LaSc2RuO6 (R3), N substituting for O (3-fold site), 1 in 24 | DFT-PBEsol | unit-cell edge length a: 5.447 Å | cell length c: 14.45 Å | avg. dopant–NN distance (3 neighbors): 2.063 Å | change in cell volume per atom: 0.134 %
WMoN2 (Pnnm) | DFT (LDA) | unit-cell edge length a: 4.874 Å | lattice constant b: 5.662 Å | cell length c: 2.811 Å | volumetric mass density: 13.18 g/cm³ | mean NN distance: 2.151 Å | separation of the closest pair of atoms: 2.151 Å
monoclinic Si<sub>2</sub>AsP (No. 8), two-dimensional crystal, 1 layer | HSE06@PBE (remark: doubtful) | ionization energy: 6.01 eV
orthorhombic Ta<sub>2</sub>AsP (No. 44), (100) facet, 10.1 Å film | DFT-PBEsol | mean NN distance: 2.488 Å | film thickness (nucleus to nucleus): 8.778 Å | separation of the closest pair of atoms: 2.358 Å
YNbO4 (P21) | DFT-PBE (remark: doubtful: it includes the strain energy of another functional's geometry) | E<sub>form</sub>: -3.06 eV per atom
RbFeCl3 (P63/mmc), (10-10) slab, 12.2 Å film | r²SCAN+rVV10 | highest spin moment of any atom: 3.539 Bohr magnetons
zinc-blende InSb (F-43m), (110) surface, 9.4 Å film | DFT-PBE | surface formation energy: 0.35 J/m^2
zinc-blende AlAs (F-43m) | DFT-PBEsol | direction-averaged optical dielectric constant: 9.593 | long-wavelength index of refraction (isotropic average): 3.097 | signed birefringence (n<sub>ε</sub> − n<sub>ω</sub>): 0.000; vs lab value: electronic permittivity = 8.16 (zincblende), refractive index = 3.2 (zincblende, 298 K)
orthorhombic In<sub>2</sub>AlPAs<sub>2</sub> (No. 44) | MACE-MPA-0 (machine-learned potential) | Debye temperature from elastic wave velocities: 276.8 K
Ti3Ta3Al2C4 (P3m1), Ga substituting for Al (next to 6 Al and 6 Ta), 1 in 8 | DFT-PBE (remark: doubtful) | substitutional energy: 0.06 eV
trigonal InAlP<sub>2</sub> (No. 156), (11-20) facet, 8.0 Å film | DFT-PBEsol | surface formation energy: 0.70 J/m^2
orthorhombic SnGe (No. 69), C<sub>i</sub><sup>0</sup>, under +3% of biaxial strain in the (001) plane, 36-atom cell, Sn-rich | DFT-r2SCAN (remark: doubtful: it includes the strain energy of another functional's geometry) | E<sub>form</sub>: 1.91 eV